Simulation summary

When diamond (carbon) is calculated with HSE06 (partly with r2SCAN force constants) + 3- and 4-phonon and isotope scattering (remark: not checked against measurements), the average phonon scattering rate at 4 THz and 300 K is 3.8 ns⁻¹, the average phonon scattering rate at 6 THz and 300 K is 7.0 ns⁻¹, the average phonon scattering rate at 8 THz and 300 K is 11 ns⁻¹, the average phonon scattering rate at 12 THz and 300 K is 17 ns⁻¹, the average phonon scattering rate at 16 THz and 300 K is 19 ns⁻¹ and the average phonon scattering rate at 24 THz and 300 K is 38 ns⁻¹.

When the reaction Hf-O + H2O → Hf-OH + H-O of one molecule with one Hf-O bond in a-HfO$_{2}$ (at one 1.92 Å bond picked for a low transition state and for a low product, with the attacked Hf bonded to 7 O, and the leaving O to 2 Hf at an angle of 113° to the bond, at the transition state) is calculated with r2SCAN+rVV10 (remark: a learned potential made the glass; other bonds change too; the attacked bond doesn't fully break), the imaginary frequency ω$_{i}$ of the unstable mode in an otherwise rigid glass is 497 1/cm, the internuclear distance r between the attacked hafnium and the leaving oxygen is 2.02 Å, the separation between the Hf under attack and the incoming molecule's O is 2.58 Å, the distance d(O–H) between the molecule's O and the H being transferred is 1.20 Å and the distance between the leaving O and the transferred H is 1.20 Å.

When the gas-phase dissociation P(NCO)3⁺ → P(NCO)2⁺ + NCO is calculated with ωB97M-V//ωB97X-D3(BJ) (remark: not checked against measurements), the dissociation energy at 0 K is 2.24 eV.

We ran rev-vdW-DF2 on a stack of two antiparallel SnS$_{2}$ monolayers slipping from the AbC AcB to the AbC BaC stacking sequence (-2% in-plane biaxial strain, sites labeled bottom to top, uppercase for anions and lowercase for cations) (remark: not checked against measurements; sensitive to the choice of valence shells) and found that its energy per unit length of a shear soliton (FK model) is 0.748 eV/nm, its Frenkel-Kontorova tensile soliton energy is 1.228 eV/nm and its tensile soliton width (Frenkel-Kontorova model) is 6.19 nm.

We ran rev-vdW-DF2 on WOF$_{4}$(a) → WOF$_{3}$(a) + F(a) on the Si-terminated (112) face of the tetragonal polymorph of WSi$_{2}$ (remark: this method missed its lab check; the saddle is mainly another motion than the bond's breaking) and found that its forward barrier E$_{a}$,fwd, referenced to the adsorbed reactant is 0.03 eV and its E$_{TS}$ − E(gas-phase reactant) is -0.53 eV.

When 4H-SiC (P63mc) with As on 6.25% of the Si sites (3.0×10²¹ cm⁻³) (periodic array of neutral dopants, site beside 4 C (quasi-cubic), at the undoped r2SCAN lattice, site symmetry 3m, no spin-orbit coupling) is calculated with HSE06 on r2SCAN geometries (remark: not checked against measurements; another form is close in energy, and other methods may prefer it), the Ω$_{cell}$ × rms electron–dopant matrix element M$_{kk}$′ for k and k′ 1.18 Å⁻¹ apart at 0.00 eV from the band edge is 18 eV Å³.

When an O atom (bonded to 1 H at 0.99 Å and 2 Si at 1.74 to 1.88 Å; bonded to the added H; 1.0 Å into the amorphous SiO2 from the interface) at interstitial H (charge +1; 1.3 Å into the amorphous SiO2 from the interface) in a stack of SiO$_{2}$/Si(110) interface is calculated with PBEsol ΔSCF on HSE06 geometries (remark: atoms' shifts narrowly missed their lab check; one small model of the interface), the defect-induced shift in the O 1s binding energy of the same atom is 2.86 eV, the O 1s core-level shift in the initial-state approximation, with respect to the same atom in the absence of the defect is 2.74 eV and the core-hole screening contribution to the O 1s shift with respect to the same atom in the absence of the defect is 0.12 eV.

When t-HfO$_{2}$:Lu (P42/nmc) with 18.8% Lu on the cation sublattice and 4.69% charge-compensating V_O on the O sublattice (zero external stress, random alloy modelled by one Hf$_{26}$Lu$_{6}$O$_{61}$ SQS) is calculated with hybrid DFT (HSE06) (remark: not checked against measurements; the tetragonal cell is distorted, and is tetragonal only on average; nearer to cubic than to tetragonal), the theoretical electronic band gap (counting any defect levels) is 5.89 eV.

We ran r2SCAN + Boltzmann transport on Al-terminated CsCl-type IrAl(100) with a flat, clean surface (primitive surface cell) (remark: this method missed its lab check on pure metals) and found that its drift-momentum loss fraction 1 − p on electron scattering (specular = 0) is 0.005, its one surface's contribution to (ρ − ρ$_{0}$)d in a thick film is 0.27 μΩ cm nm, its degree of diffuse electron scattering 1 - p without relaxation (0 when purely specular) is 0.008 and its thickness-normalized surface resistivity contribution, Δρ·t per surface, thick film, hypothetical perfectly diffuse surface is 50.28 μΩ cm nm.

When Fe on Al's site in alpha-Al2O3 in R-3c (neutral, 5 unpaired electrons, averaged over directions) is calculated with r2SCAN + T-matrix and Boltzmann transport (remark: this method missed its lab check; leaves out scattering by the defect's spin or reorientation), the defect concentration n$_{d}$ that lowers κ$_{L}$ by 10% at 300 K is 7.4e+19 cm^-3.

When cubic AlScCu$_{2}$ in Fm$\bar{3}$m is calculated with PBEsol + Boltzmann transport (remark: the same calculation in r2SCAN missed its lab check), the ρ$_{ph}$(295 K) is 13.7 μΩ·cm, the ρ$_{ph}$(373 K) is 17.7 μΩ·cm and the ρ$_{ph}$(673 K) is 32.5 μΩ·cm.

When slip by 1/6[11-2] on (111) in Pt in Fm-3m (under 2% compressive biaxial strain in the plane) is calculated with LDA on r2SCAN geometries (remark: not checked against measurements), the generalized stacking fault energy (GSFE) at the end of the slip path, relaxed only normal to the fault plane is 249 mJ/m².